| Compound | Case | Method | Remark | Result |
|---|---|---|---|---|
| reaction Ru(CH2CHCHCH2)(PhEt)* → Ru(cyclo[C(CHCH3)CHCHCHCHCH])(CH2CHCHCH2)* + H* on Ru(0001) precovered with 7.5 NH per nm² | 1.59 nm² cell, PhEt: ethylbenzene | harmonic transition-state theory on optB88-vdW//rev-vdW-DF2 | the same calculation in rev-vdW-DF2 missed its lab check on clean surfaces' barriers; an adsorbate's ring lies on the surface, and has nearly left its metal; the layer has a lower arrangement that the search missed; may be too fast, as any rise to the separated fragments isn't counted | log10 of the forward rate constant in s⁻¹ (200 °C) 6.8; log10 of the forward rate constant in s⁻¹ (300 °C) 7.8; log10 of the forward rate constant in s⁻¹ (400 °C) 8.5 |
| reaction HiPr-amd* → iPr-amd* + H* on Al-terminated Ni2Al3(10-11) | HiPr-amd: N,N'-diisopropylacetamidine, iPr-amd: N,N'-diisopropylacetamidinate | harmonic transition-state theory on r2SCAN+rVV10//rev-vdW-DF2 | the same calculation in rev-vdW-DF2 missed its lab check on barriers | log10 of the forward rate constant in s⁻¹ (200 °C) 4.3; log10 of the forward rate constant in s⁻¹ (300 °C) 5.9; log10 of the forward rate constant in s⁻¹ (400 °C) 7.1; log10 of the backward rate constant in s⁻¹ (300 °C, per site at unit coverages) -2.0; log10 of the reaction probability per collision from the gas (300 °C) 0.0 |
| the reaction Rh(EtCp)(cod)* + H* → Rh(cod)* + EtCpH* on Rh(100) | EtCpH: 1-ethylcyclopentadiene, cod: 1,5-cyclooctadiene | harmonic transition-state theory on optB88-vdW//rev-vdW-DF2 | the same calculation in rev-vdW-DF2 missed its lab check on barriers; an adsorbed state has a lower form, perhaps behind a barrier; the program warned about an electronic state; only an estimate, as no saddle converged | log10 of the forward rate constant in s⁻¹ (200 °C, per site at unit coverages) 3.5; log10 of the forward rate constant in s⁻¹ (300 °C, per site at unit coverages) 5.0; log10 of the forward rate constant in s⁻¹ (400 °C, per site at unit coverages) 6.1 |
| the reaction Ir(C2H4)2(Cp)* → Ir(C2H4)(Cp)* + C2H4* on Ir(111) precovered with 7.4 O per nm² | 1.61 nm² cell | harmonic transition-state theory on RPBE//rev-vdW-DF2 | the barrier may be far too high, as the path may not begin at the reactant's lowest pose; DFT didn't follow the whole path; may be too fast, as any rise to the separated fragments isn't counted; the reactant is unbound in this method, so this means little | log10 of the forward rate constant in s⁻¹ (200 °C) -2.7; log10 of the forward rate constant in s⁻¹ (300 °C) 0.2; log10 of the forward rate constant in s⁻¹ (400 °C) 2.2 |
| the reaction MoOCl4* → MoOCl3* + Cl* on Mo(321) precovered with 5.4 Si per nm² | 1.11 nm² cell | harmonic transition-state theory on optB88-vdW//rev-vdW-DF2 | the same calculation in rev-vdW-DF2 missed its lab check on clean surfaces' barriers; it may split as it lands; may be too fast, as any rise to the separated fragments isn't counted; further bonds break past the saddle | log10 of the forward rate constant in s⁻¹ (200 °C) 11.1; log10 of the forward rate constant in s⁻¹ (300 °C) 11.4; log10 of the forward rate constant in s⁻¹ (400 °C) 11.6 |
| the reaction AlCl3* → AlCl2* + Cl* on Al-terminated RuAl(100) precovered with 14.9 Al per nm² | 1.07 nm² cell | harmonic transition-state theory on RPBE//rev-vdW-DF2 | the layer is metastable; may be too fast, as any rise to the separated fragments isn't counted | log10 of the forward rate constant in s⁻¹ (200 °C) 10.1; log10 of the forward rate constant in s⁻¹ (300 °C) 10.6; log10 of the forward rate constant in s⁻¹ (400 °C) 11.0; log10 of the reaction probability per collision from the gas (300 °C) -0.1 |
| the reaction CH3CCHC* → CH2CCHC* + H* on Al/Cu-terminated θ-CuAl2(101) | - | harmonic transition-state theory on optB88-vdW//rev-vdW-DF2 | the same calculation in rev-vdW-DF2 missed its lab check on barriers | log10 of the forward rate constant in s⁻¹ (200 °C) -2.0; log10 of the forward rate constant in s⁻¹ (300 °C) 0.6; log10 of the forward rate constant in s⁻¹ (400 °C) 2.4; log10 of the backward rate constant in s⁻¹ (300 °C, per site at unit coverages) 6.1 |